Task: estimate the DFT-PBEsol result for trigonal BAlAsBi (space group P3m1).
Answer: electronic density of states near the Fermi level (within about 0.2 eV) 0.368 states/eV per atom and average Fermi velocity 8.851 10⁵ m/s

Q: What does DFT-PBEsol give for rhombohedral TiBiFe2O6 (space group R3) (+1.6% strain applied along the [1-100] axis) (remark: not the ground state)?
A: The atomic volume is 11.5 Å3/atom.

Q: What does DFT-PBE give for orthorhombic Cu2SeSO8 (space group Amm2) (under biaxial strain of -3% in the (001) plane)?
A: The maximum local spin moment is 0.792 μ_B.

Q: What does DFT-r2SCAN give for trigonal In2GaP2As (space group P3m1) (keeping the In2GaP2Sb lattice)?
A: The mean nearest-neighbor separation is 2.534 Å and the average distance from the As site to its 4 nearest neighbors is 2.610 Å.